r²SCAN+rVV10 predicts that Im-3m Ta(110) on P6/mmm ThIr5(10-10) has a separation work of 5.59 J m⁻², a minimum distance across the interface d<sub>min</sub> of 2.39 Å and a contact potential difference V<sub>CPD</sub> of -0.69 eV.

r²SCAN+rVV10 gives Cc Cu2SiSe3(010) on Pm-3m RbCaF3(110) a separation work of 0.83 J m⁻², a minimum distance across the interface d<sub>min</sub> of 1.64 Å and a dipole potential step across the interface of 1.16 eV.

r²SCAN+rVV10 gives the Ca-ended CaTiO<sub>3</sub> (010) (orthorhombic perovskite type)–Sb (0001) interface (remark: this method failed a lab check: a work of adhesion's change between two substrates) an ideal work of separation (W<sub>sep</sub>) of 0.37 J m⁻², a work of adhesion (limited to the metal's work of cohesion) of 0.37 J m⁻² and a contact angle of 77 deg.

r²SCAN+rVV10 gives the Hf-ended HfB<sub>2</sub> (0001) (aluminium diboride type)–Ba (110) interface an ideal work of separation (W<sub>sep</sub>) of 1.87 J m⁻², a work of adhesion (limited to the metal's work of cohesion) of 0.80 J m⁻², a contact angle of 0 deg and an interface spacing of 3.17 Å.

r²SCAN+rVV10 gives HgCdTe<sub>2</sub> (001) [zincblende (100)] on Mg<sub>2</sub>Si (110) a separation work of 0.76 J m⁻², a minimum distance across the interface d<sub>min</sub> of 2.64 Å and a dipole potential step across the interface of 0.14 eV.

r²SCAN+rVV10 predicts that BP (100) on ScN (100) has a separation work of 2.60 J m⁻², a minimum distance across the interface d<sub>min</sub> of 1.45 Å and a dipole potential step across the interface of 1.39 eV.

r²SCAN+rVV10 predicts that TlBr (110) on CaO<sub>2</sub> (001) has a separation work of 0.44 J m⁻², a minimum distance across the interface d<sub>min</sub> of 2.96 Å and a dipole potential step across the interface of 0.06 eV.

r²SCAN+rVV10 gives Ag (110) on Fe<sub>3</sub>Al<sub>2</sub>Si<sub>4</sub> (010) a separation work of 2.48 J m⁻², a minimum distance across the interface d<sub>min</sub> of 2.52 Å and a contact potential difference V<sub>CPD</sub> of 0.13 eV.

r²SCAN+rVV10 gives Cu<sub>3</sub>Au (111) on TiGe<sub>2</sub> (010) a separation work of 2.45 J m⁻², a minimum distance across the interface d<sub>min</sub> of 2.38 Å and a contact potential difference V<sub>CPD</sub> of 0.52 eV.

r²SCAN+rVV10 predicts that AgLaOS (001) on Ba<sub>3</sub>MgNb<sub>2</sub>O<sub>9</sub> (01-11) has a separation work of 1.31 J m⁻², a minimum distance across the interface d<sub>min</sub> of 2.16 Å and a dipole potential step across the interface of 1.85 eV.

r²SCAN+rVV10 predicts that Mg<sub>3</sub>NF<sub>3</sub> (100) on AgCd<sub>2</sub>GaS<sub>4</sub> (100) has a separation work of 0.64 J m⁻², a minimum distance across the interface d<sub>min</sub> of 1.95 Å and a dipole potential step across the interface of -0.93 eV.

r²SCAN+rVV10 predicts that Hf<sub>3</sub>Ge (100) on La<sub>4</sub>Ti<sub>3</sub>O<sub>12</sub> (10-14) (remark: this method failed a lab check: work of separation) has a separation work of 2.33 J m⁻².

r²SCAN+rVV10 gives Sr<sub>2</sub>Ta<sub>2</sub>O<sub>7</sub> (010) on Tb<sub>2</sub>O<sub>2</sub>Te (103) a separation work of 0.75 J m⁻², a minimum distance across the interface d<sub>min</sub> of 2.40 Å and a dipole potential step across the interface of -0.79 eV.

r²SCAN+rVV10 predicts that HgIn (01-12) on ZrRu (100) has a separation work of 3.10 J m⁻², a minimum distance across the interface d<sub>min</sub> of 2.73 Å and a contact potential difference V<sub>CPD</sub> of -0.04 eV.

r²SCAN+rVV10 gives Nb<sub>2</sub>C (011) on Pt (100) a separation work of 4.93 J m⁻², a minimum distance across the interface d<sub>min</sub> of 2.07 Å and a contact potential difference V<sub>CPD</sub> of -1.94 eV.

r²SCAN+rVV10 predicts that the Mo<sub>2</sub>C (110) (ζ-Fe2N type)–Ca (001) interface has an ideal work of separation (W<sub>sep</sub>) of 2.37 J m⁻², a work of adhesion (limited to the metal's work of cohesion) of 1.10 J m⁻², a contact angle of 0 deg and an interface spacing of 1.84 Å.

r²SCAN+rVV10 gives Bi (0001) on WS<sub>2</sub> (0001) (remark: this method failed a lab check: work of separation) a separation work of 0.29 J m⁻².

r²SCAN+rVV10 predicts that Cmcm ZrSi2(010) on P-43m Cu3VS4(100) (remark: this method failed a lab check: work of separation) has a separation work of 1.68 J m⁻².

r²SCAN+rVV10 predicts that cubic ZnS (110) on Si<sub>2</sub>N<sub>2</sub>O (110) has a separation work of 0.76 J m⁻², a minimum distance across the interface d<sub>min</sub> of 1.95 Å and a dipole potential step across the interface of -0.78 eV.

r²SCAN+rVV10 gives Pd (111) on WSe<sub>2</sub> (0001) (remark: this method failed a lab check: work of separation) a separation work of 1.28 J m⁻².

r²SCAN+rVV10 predicts that P31c Ge3N4(10-10) on I4/mmm Bi2O2Se(103) has a separation work of 1.61 J m⁻², a minimum distance across the interface d<sub>min</sub> of 1.80 Å and a dipole potential step across the interface of 0.91 eV.

r²SCAN+rVV10 predicts that the B-ended MgB<sub>2</sub> (0001) (aluminium diboride type)–Cu (111) interface has an ideal work of separation (W<sub>sep</sub>) of 3.99 J m⁻², a work of adhesion (limited to the metal's work of cohesion) of 3.71 J m⁻², a contact angle of 0 deg and an interface spacing of 1.80 Å.

r²SCAN+rVV10 predicts that Pd<sub>3</sub>B (010) on Na<sub>2</sub>Se (111) (remark: this method failed a lab check: work of separation) has a separation work of 1.02 J m⁻².

r²SCAN+rVV10 predicts that Ba<sub>2</sub>ZrS<sub>4</sub> (001) on Bi<sub>12</sub>GeO<sub>20</sub> (100) has a separation work of 0.76 J m⁻², a minimum distance across the interface d<sub>min</sub> of 2.55 Å and a dipole potential step across the interface of -0.73 eV.